formula & system & theory & remark & result \\
\hline
porous organosilicate glass (SiCOH) with a CH3:Si ratio of 2:3 (Si27C18O45H54 model) & one NH3 molecule, bottleneck of one cell, d(center–nearest atom) = 1.95 Å in the unperturbed host, guest–host d_min = 2.35 Å for H···H & rev-vdW-DF2 on r2SCAN+rVV10 geometries & not checked against measurements; the glass is a bond-switching model; what the saddle joins is unconfirmed; one of the path's saddles is unconfirmed, so the barrier may be too low; a lower path may be missing & barrier to permeation (highest point of the easiest path through the glass, relative to the free gas) -0.13 eV; barrier to diffusion (highest point of the easiest path through the glass, relative to the lowest site) 0.23 eV \\
phosphosilicate glass with one P to eight Si (modelled as Si32P4O74) & one N2 molecule, at one cell's bottleneck, in a ring of 8 Si, 2 P and 10 O atoms, centred 2.22 Å from the nearest atom of the undisturbed glass, closest contact N to O 2.73 Å & r2SCAN on r2SCAN+rVV10 geometries & not checked against measurements; the glass is a bond-switching model & barrier to permeation (highest point of the easiest path through the glass, relative to the free gas) 1.05 eV; barrier to diffusion (highest point of the easiest path through the glass, relative to the lowest site) 1.03 eV \\
amorphous SiN:H network in which H makes up 20% of the atoms (Si44N62H26 cell) & one NH3 molecule, at the critical doorway of a single cell, a ring made of 9 Si and 9 N, centred 1.7 Å from the nearest atom in the unperturbed glass structure, closest approach (N–H) of 1.66 Å & PBE0-D3(BJ) on r2SCAN+rVV10 geometries & not checked against measurements; the glass is a bond-switching model; for the intact gas, which may also react with the glass & barrier to permeation (highest point of the easiest path through the glass, relative to the free gas) 0.81 eV; barrier to diffusion (highest point of the easiest path through the glass, relative to the lowest site) 1.60 eV \\
AlN in the amorphous state & one Kr atom, at the bottleneck found in one amorphous cell, encircled by 5 Al and 5 N atoms, centered 1.48 Å from the closest unperturbed network atom, Kr and Al making the closest contact at 2.50 Å & rev-vdW-DF2 on r2SCAN+rVV10 geometries & not checked against measurements; a learned potential made the glass; bonds of the glass change; a lower path may be missing & barrier to permeation (highest point of the easiest path through the glass, relative to the free gas) 8.45 eV; barrier to diffusion (highest point of the easiest path through the glass, relative to the lowest site) 5.96 eV \\
a-C:H with 36 at.% H (modeled as C96H54) & one H2O molecule, bottleneck of one supercell, 17-atom C ring, centered 1.56 Å from the nearest atom of the pristine host, shortest guest–host distance 1.92 Å for O···H & rev-vdW-DF2 on r2SCAN+rVV10 geometries & not checked against measurements; the glass is a bond-switching model; for the intact gas, which may also react with the glass & barrier to permeation (highest point of the easiest path through the glass, relative to the free gas) 1.15 eV; barrier to diffusion (highest point of the easiest path through the glass, relative to the lowest site) 1.61 eV \\
B/P co-doped amorphous silica (3 B and 2 P per 14 Si, Si28B6P4O75 supercell) & one H2 molecule & rev-vdW-DF2 on r2SCAN+rVV10 geometries & not checked against measurements; the glass is a bond-switching model; in some cells one of the path's saddles is unconfirmed, so the barrier may be too low & barrier to permeation (highest point of the easiest path through the glass, relative to the free gas, median over 5 cells) 0.31 eV; barrier to diffusion (highest point of the easiest path through the glass, relative to the lowest site, median over 5 cells) 0.45 eV \\
amorphous SiO2 & one CO2 molecule, at one cell's bottleneck, in a ring of 8 Si and 8 O atoms, centred 2.31 Å from the nearest atom of the undisturbed glass, closest contact C to O 2.62 Å & r2SCAN on r2SCAN+rVV10 geometries & not checked against measurements; a learned potential made the glass & barrier to permeation (highest point of the easiest path through the glass, relative to the free gas) 1.06 eV; barrier to diffusion (highest point of the easiest path through the glass, relative to the lowest site) 1.18 eV \\
amorphous SiBCN with 8% H (modelled as Si28B24N54C8H10) & one Ne atom, at one cell's bottleneck, in a ring of 3 Si, 4 B, 1 C and 6 N atoms, centred 1.41 Å from the nearest atom of the undisturbed glass, closest contact Ne to H 1.88 Å & rev-vdW-DF2 on r2SCAN+rVV10 geometries & not checked against measurements; the glass is a bond-switching model & barrier to permeation (highest point of the easiest path through the glass, relative to the free gas) 0.97 eV; barrier to diffusion (highest point of the easiest path through the glass, relative to the lowest site) 1.10 eV \\
Si40O40N18C10H14 model of amorphous SiOCN with 11 at.% hydrogen & one H2 molecule, at the bottleneck of one simulation cell, within a ring of 7 Si, 2 N and 5 O, centered 1.76 Å from the nearest atom of the unperturbed glass, shortest contact H···O 2.10 Å & rev-vdW-DF2 on r2SCAN+rVV10 geometries & not checked against measurements; the glass is a bond-switching model & barrier to permeation (highest point of the easiest path through the glass, relative to the free gas) 1.02 eV; barrier to diffusion (highest point of the easiest path through the glass, relative to the lowest site) 1.18 eV \\
Si4O5N2 in the amorphous state & one H2O molecule, at the bottleneck of one simulation cell, within a ring of 6 Si, 1 N and 5 O, centered 1.91 Å from the nearest atom of the unperturbed glass, shortest contact H···O 1.88 Å & rev-vdW-DF2 on r2SCAN+rVV10 geometries & not checked against measurements; a learned potential made the glass; for the intact gas, which may also react with the glass & barrier to permeation (highest point of the easiest path through the glass, relative to the free gas) 0.76 eV; barrier to diffusion (highest point of the easiest path through the glass, relative to the lowest site) 1.34 eV \\
organosilicate glass (SiCOH) with CH3/Si = 1/3 (Si30C10O55H30 model) & one NH3 molecule & PBE0-D3(BJ) on r2SCAN+rVV10 geometries & not checked against measurements; the glass is a bond-switching model; in some cells what the saddle joins is unconfirmed, or a lower path may be missing, or the top is approximate, as no saddle converged & barrier to permeation (highest point of the easiest path through the glass, relative to the free gas, median over 5 cells) 0.32 eV; barrier to diffusion (highest point of the easiest path through the glass, relative to the lowest site, median over 5 cells) 0.77 eV \\
methyl-terminated OSG (SiCOH) with Me/Si = 1.0 (Si22C22O33H66 cell) & one Ne atom, closest guest–host pair Ne···H at 2.48 Å, in one cell's bottleneck centred 1.56 Å from the nearest atom of the glass without the guest & r2SCAN on r2SCAN+rVV10 geometries & not checked against measurements; the glass is a bond-switching model & barrier to permeation (highest point of the easiest path through the glass, relative to the free gas) 0.09 eV; barrier to diffusion (highest point of the easiest path through the glass, relative to the lowest site) 0.14 eV \\